First-principles data

Compound & System & Method & Remark & Result \\
\hline
Si4O5N2 on Si(001) & O vacancy with added F (charge 0; spin moment 1 μB; 2.1 Å into the amorphous Si4O5N2 from the interface; nearest its centre are Si at 0.5 Å, O at 1.4 Å and O at 1.5 Å) in a stack & PBEsol on HSE06 geometries & atoms' shifts narrowly missed their lab check; one small model of the interface & initial-state O 1s binding-energy shift caused by the defect (one atom 4.5 Å from the defect's centre) -0.15 eV; initial-state Si 2p binding-energy shift caused by the defect (one atom 4.6 Å from the defect's centre) 0.10 eV; initial-state O 1s binding-energy shift caused by the defect (one atom 5.0 Å from the defect's centre) -0.03 eV; initial-state Si 2p binding-energy shift caused by the defect (one atom 5.0 Å from the defect's centre) 0.19 eV; initial-state Si 2p binding-energy shift caused by the defect (one atom 5.1 Å from the defect's centre) -0.03 eV \\
HfO₂/Si(001) & Si dangling bond (backed by three Si) with added Cl (charge 0; at the interface; nearest its centre are Cl at 1.1 Å, Si at 1.1 Å and Si at 2.8 Å) in a stack & PBEsol on HSE06 geometries & atoms' shifts narrowly missed their lab check; one small model of the interface & initial-state O 1s binding-energy shift caused by the defect (one atom 3.6 Å from the defect's centre, the higher in value of 2 sorts there) 0.00 eV; initial-state O 1s binding-energy shift caused by the defect (one atom 3.7 Å from the defect's centre) -0.02 eV; initial-state O 1s binding-energy shift caused by the defect (mean over 2 atoms 3.9 Å from the defect's centre) -0.10 eV; initial-state O 1s binding-energy shift caused by the defect (one atom 4.1 Å from the defect's centre) -0.02 eV; initial-state Si 2p binding-energy shift caused by the defect (mean over 2 atoms 4.2 Å from the defect's centre) -0.03 eV; initial-state O 1s binding-energy shift caused by the defect (one atom 4.3 Å from the defect's centre) 0.05 eV \\
Si₀.₇₅Ge₀.₂₅(001) channel strained to Si with HfO₂/SiO₂ as gate dielectric & Si dangling bond (backed by one Ge, one O and one Si) with added F (charge 0; 0.2 Å into the Si0.75Ge0.25 from the Si0.75Ge0.25/SiO2 interface at the channel's upper face; nearest its centre are F at 0.8 Å, Si at 0.8 Å and O at 2.1 Å) in a stack & PBEsol on HSE06 geometries & atoms' shifts narrowly missed their lab check; one small model of the interface; the alloy is an ordered stand-in & initial-state O 1s binding-energy shift caused by the defect (one atom 3.9 Å from the defect's centre) -0.05 eV; initial-state Si 2p binding-energy shift caused by the defect (one atom 3.9 Å from the defect's centre) -0.03 eV; initial-state Ge 2p binding-energy shift caused by the defect (mean over 2 atoms 4.3 Å from the defect's centre) 0.03 eV; initial-state Si 2p binding-energy shift caused by the defect (one atom 4.4 Å from the defect's centre) -0.03 eV \\